First-principles data

BiSbSeTe2, two-dimensional (2D) nanosheet, uniaxial strain ε_xx = +1.5%, x ∥ shortest lattice vector by DFT (PBEsol) => reciprocal of the direction-averaged inverse hole effective mass 0.899 m_e, elastic strain energy 1.306 meV/atom, in-plane uniaxial stress (+ tensile, − compressive) 0.910 N/m
GeTiO3 (Amm2, No. 38) by DFT (PBE) => reciprocal of the direction-averaged inverse hole effective mass 0.766 m_e
Mg5Se2Te3 (R3m, No. 160) by r2SCAN meta-GGA => reciprocal of the direction-averaged inverse hole effective mass 0.557 m_e
LaCuOTe (P4/nmm, No. 129), [110], [001] shear strain component = +4.5% by DFT (PBE) => reciprocal of the direction-averaged inverse hole effective mass 0.456 m_e, elastic strain energy 1.209 meV/atom, shear component of the stress tensor 0.722 GPa